crystal & space group & system & theory & remark & result \\
\hline
diamond cubic Si & Fd-3m & Au on Si's site next to interstitial Li, charge 0, spin 1, about C3v symmetry, nucleus: Si with 4 Si at 2.36 Å, 5.95 Å from the atom with the most spin, mean of 6 alike & DD-PBE0 on HSE06 geometries & the ground state is unsure & net spin on the atom (in its Voronoi cell) 0.033 electrons \\
polar orthorhombic hafnium oxide & Pca2$_{1}$ & magnesium replacing hafnium, charge -1, spin 1/2, about C1 symmetry, nucleus: Hf with 7 O at 2.02 to 2.26 Å, 2.26 Å from the atom with the most spin & DFT-HSE06 & this charge is never the stable one; the electron may be partly the host's own & net spin on the atom (in its Voronoi cell) -0.011 electrons; net p spin on the atom (in its PAW sphere) -0.001 electrons; net d spin on the atom (in its PAW sphere) -0.011 electrons \\
4H-silicon carbide & - & beryllium replacing silicon neighboring phosphorus replacing silicon, 4H polytype, charge 0, spin 1/2, on the hexagonal site of Si and the quasi-cubic site of Si, about C1 symmetry, nucleus: Si with 4 C at 1.86 to 1.90 Å, 1.86 Å from the atom with the most spin, the 2nd highest in isotropic coupling's size of 3 such & r²SCAN on HSE06 geometries & - & net spin on the atom (in its Voronoi cell) 0.004 electrons \\
HZO (HfZrO$_{4}$) & Pc & fluorine replacing oxygen neighboring yttrium replacing hafnium, polar orthorhombic phase, Hf and Zr in alternate (001) planes, charge +1, spin 1/2, on the O site with 2 Hf and 1 Zr at a mean 2.11 Å, about C1 symmetry, nucleus: Y with 1 F at 2.20 Å and 6 O at 2.20 to 2.35 Å, part of the defect, 2.35 Å from the atom with the most spin & PBEsol on HSE06 geometries & a lower, rearranged state exists & net spin on the atom (in its Voronoi cell) -0.001 electrons \\